Calculations on the gas-phase abstraction Ir(acac)3 + OH → Ir(CH3C(O)CHC(CH2)O)(acac)2 + H2O (acac: acetylacetonate) with ωB97M-V//ωB97X-D3(BJ) yield an Eckart κ(T) for the highest transition state at T = 100 °C of 1, an Eckart κ(T) for the highest transition state at T = 200 °C of 1, an Eckart κ(T) for the highest transition state at T = 300 °C of 1 and an Eckart κ(T) for the highest transition state at T = 400 °C of 1.
Calculations on the gas-phase addition CrO2Cl2 + SiH2Cl2 → CrO(SiH2ClO)Cl3 with ωB97M-V//ωB97X-D3(BJ) yield an Eckart κ(T) for the highest transition state at T = 100 °C of 1, an Eckart κ(T) for the highest transition state at T = 200 °C of 1, an Eckart κ(T) for the highest transition state at T = 300 °C of 1 and an Eckart κ(T) for the highest transition state at T = 400 °C of 1.